First-principles data

HSE06 gives a 2D sheet of MgO₂Sn (#25) (number of layers: 1) a calculated band gap of 3.2 eV. HLE17 predicts that FeSi-type AlPt has a density of states within about 0.4 eV of the Fermi level of 0.248 states/eV per atom. r2SCAN+SOC predicts that the (100) surface of GdRuSi (P4/nmm) (4.2 Å film) has a work function of 3.5 eV. BLYP gives a neutral missing O atom (6-fold site) in a sheet of Cd₂H₂O₃ (periodic cell with 28 atoms) an ionization energy of 2.0 eV. HISS gives a (0001)-oriented slab of Ir₂Mg₆Rh (≈8-Å-thick layer, indices in the ordered crystal's lattice basis) a calculated band gap of 0.0 eV. PBEsol gives Co₂MoRh₂Ta₃ (#42) an energy of formation of -0.2 eV/atom. r2SCAN+D3(BJ)-ATM predicts that Sn₄Sr₃Zn₂ (#12) has a density of states within about 0.2 eV of the Fermi level of 0.216 states/eV per atom. HSEsol gives Ru2AgCuNi2 (Pm) a calculated band gap of 0.0 eV. MACE-MPA-0 (machine-learned potential) predicts that substitutional Al on the Mg site in MgRh₆W (#123) (1 out of 4) has a substitution energy of -1.0 eV. MACE-MPA-0 (machine-learned potential) predicts that Ca₃Ir₂Zn₃ (#63) has a bulk modulus of 53 GPa. HSE06 predicts that the GeNbTi (100) surface (#129) (d_slab = 10.8 Å) has a density of states within about 0.2 eV of the Fermi level of 0.540 states/eV per atom. r2SCAN+rVV10+SOC gives a neutral Ta-on-Nb antisite in Ta2NbSb (P42/mmc) (32-atom cell) a density of states within about 0.4 eV of the Fermi level of 0.494 states/eV per atom.